Simulation summary

Q: What does r2SCAN+U, by a search for non-collinear orders give for Cu₃FeRh₄O₉ in P-6m2?
A: The total magnetization from a noncollinear calculation is 0.00 μB per formula unit.

Task: estimate the r2SCAN+U, by a search for non-collinear orders result for Ti₂VO₅ in C2/c.
Answer: total magnetization from a noncollinear calculation 0.00 μB per formula unit

Q: What does r2SCAN+U, by a search for non-collinear orders give for Li2Mn3GeO6 in P-31m?
A: The total magnetization from a noncollinear calculation is 0.00 μB per formula unit.

Task: estimate the r2SCAN+rVV10, by a search for non-collinear orders result for MnS (manganese(II) sulfide) in P-3m1.
Answer: total magnetization from a noncollinear calculation 0.00 μB per formula unit

Task: estimate the r2SCAN, by a search for non-collinear orders result for Rb₂GeIr₃O₁₂ in R-3m.
Answer: total magnetization from a noncollinear calculation 0.00 μB per formula unit

Task: estimate the r2SCAN, by a search for non-collinear orders result for Ca₂Ru₃O₈ in C2/m.
Answer: total magnetization from a noncollinear calculation 0.00 μB per formula unit

Q: What does r2SCAN, by a search for non-collinear orders give for LaMn2Si2 in I4/mmm?
A: The total magnetization from a noncollinear calculation is 3.96 μB per formula unit.

Task: estimate the r2SCAN+U, by a search for non-collinear orders result for Fe₃RhO₆ in Ia-3.
Answer: total magnetization from a noncollinear calculation 0.00 μB per formula unit

Q: What does r2SCAN+rVV10, by a search for non-collinear orders give for NiIn₂Te₄ in R-3m?
A: The total magnetization from a noncollinear calculation is 0.00 μB per formula unit.

Task: estimate the r2SCAN+U, by a search for non-collinear orders result for MnFeSc2O6 in P31m.
Answer: total magnetization from a noncollinear calculation 0.00 μB per formula unit

Q: What does r2SCAN, by a search for non-collinear orders give for FeVO₃ in Pna2₁?
A: The total magnetization from a noncollinear calculation is 0.00 μB per formula unit.

Q: What does r2SCAN, by a search for non-collinear orders give for YFeO3 in P63cm?
A: The total magnetization from a noncollinear calculation is 0.00 μB per formula unit.

Task: estimate the r2SCAN+U, by a search for non-collinear orders result for CuO in P42/m.
Answer: total magnetization from a noncollinear calculation 0.00 μB per formula unit

Task: estimate the r2SCAN+U, by a search for non-collinear orders result for Cu₃MnO₄ in Cc.
Answer: total magnetization from a noncollinear calculation 0.00 μB per formula unit

Task: estimate the r2SCAN, by a search for non-collinear orders result for LaFeSi in P-6m2.
Answer: total magnetization from a noncollinear calculation 0.46 μB per formula unit

Task: estimate the r2SCAN+U, by a search for non-collinear orders result for CuFeIn₂O₅ in P-6m2.
Answer: total magnetization from a noncollinear calculation 0.00 μB per formula unit

Task: estimate the r2SCAN+U, by a search for non-collinear orders result for CaCu₂MnTc₄O₁₂ in Immm.
Answer: total magnetization from a noncollinear calculation 2.51 μB per formula unit

Q: What does r2SCAN, by a search for non-collinear orders give for MnWN₂ in R3m?
A: The total magnetization from a noncollinear calculation is 0.00 μB per formula unit.

Task: estimate the r2SCAN+U, by a search for non-collinear orders result for TaWO5 in C2/c.
Answer: total magnetization from a noncollinear calculation 0.00 μB per formula unit

Task: estimate the r2SCAN+U+rVV10, by a search for non-collinear orders result for gamma-FeO(OH) in Cmc21.
Answer: total magnetization from a noncollinear calculation 0.00 μB per formula unit

Task: estimate the r2SCAN+U, by a search for non-collinear orders result for ZnWO3 in C2/m.
Answer: total magnetization from a noncollinear calculation 0.00 μB per formula unit

Q: What does LDA, by a search for non-collinear orders give for Mn₃Ga in Pm-3m?
A: The total magnetization from a noncollinear calculation is 0.00 μB per formula unit.

Task: estimate the r2SCAN, by a search for non-collinear orders result for hexagonal FeInO₃.
Answer: total magnetization from a noncollinear calculation 0.00 μB per formula unit

Task: estimate the r2SCAN+U, by a search for non-collinear orders result for MnFeGa₂Rh₄O₁₂ in Pmm2.
Answer: total magnetization from a noncollinear calculation 0.00 μB per formula unit